r2SCAN meta-GGA run on CdCuNaF6 in P-31c, #163 finished: calculated E_gap = 2.15 eV
HSE06 hybrid DFT run on NpBr4 in C2/m finished: calculated E_gap = 2.08 eV
r2SCAN meta-GGA run on Ba4Ag in I4/m finished: calculated E_gap = 0.00 eV
r2SCAN+rVV10 run on IrBr3Cl in Cc, #9 finished: calculated E_gap = 0.00 eV
HSE06 hybrid DFT run on Al7GaLa8O24 in Pm-3m, #221 finished: calculated E_gap = 4.84 eV
HSE06 hybrid DFT run on Pu3CrK2O12 in C2/m, #12 finished: calculated E_gap = 1.95 eV
HSE06 hybrid DFT run on W2CuYO8 in P2/c, #13 finished: calculated E_gap = 2.12 eV
HSE06 hybrid DFT run on Y6Te5S in C2/m, #12 finished: calculated E_gap = 0.00 eV
HSE06 hybrid DFT run on KCuThSe2S in Cmcm finished: calculated E_gap = 2.57 eV
HSE06 hybrid DFT run on CdK3F6 in P-1, #2 finished: calculated E_gap = 0.83 eV
HSE06 hybrid DFT run on Ta2BaCs2O7 in I4/mmm, #139 finished: calculated E_gap = 3.56 eV
HSE06 hybrid DFT run on Cu2TbGdO2Te2 in P4mm, #99 (remark: 4f levels left out) finished: calculated E_gap = 2.18 eV